First-principles data

We ran AM05 on CGeSi3 [R3m] (remark: doubtful: it includes the strain energy of another functional's geometry) and found that its formation energy is 0.36 eV per atom.

We ran rSCAN on Ag2Au intermetallic [I4/mmm] (remark: doubtful: it includes the strain energy of another functional's geometry) and found that its formation energy is -0.05 eV per atom.

When rubidium sodium mercury fluoride (RbNaHgF6) [P312] is calculated with PET-MAD-S 1.6 (machine-learned potential), the formation energy is -1.92 eV per atom.

When Cu2GaBTeSe3 [P1] is calculated with PET-MAD-S 1.6 (machine-learned potential), the formation energy is -0.30 eV per atom.

We ran hybrid DFT (HSE06) on zinc aluminum selenide [I-42m] (remark: doubtful: it includes the strain energy of another functional's geometry) and found that its formation energy is -0.98 eV per atom.

When manganese gallium boride (Mn2GaB6) [R-3m] is calculated with r2SCAN+rVV10, the formation energy is 0.00 eV per atom.

We ran DFT (r2SCAN) on thallium lead gallium chloride (TlPbGaCl6) [P3] and found that its formation energy is -1.30 eV per atom.

We ran DFT (r2SCAN) on Al8Si [I4/mmm] and found that its formation energy is 0.06 eV per atom.